crystal & system & theory & remark & N 1s XPS binding energy shift from the pristine host (initial-state approximation, one atom 1.2 Å away from the defect center) [eV] & N 1s XPS binding energy shift from the pristine host (initial-state approximation, one atom 2.1 Å away from the defect center) [eV] & N 1s ΔBE (initial state, defective minus perfect crystal, 2-atom average at 2.5 Å from the defect center) [eV] & N 1s XPS binding energy shift from the pristine host (initial-state approximation, one atom 3.1 Å away from the defect center) [eV] & N 1s XPS binding energy shift from the pristine host (initial-state approximation, one atom 3.2 Å away from the defect center) [eV] & N 1s XPS binding energy shift from the pristine host (initial-state approximation, one atom 3.4 Å away from the defect center) [eV] \\
\hline
wurtzite aluminum nitride & scandium-on-aluminum substitution neighboring a gallium-on-aluminum substitution, charge state 0 & DFT (r2SCAN) & such values missed their lab check & 0.06 & -0.27 & 0.21 & -0.27 & -0.27 & 0.16 \\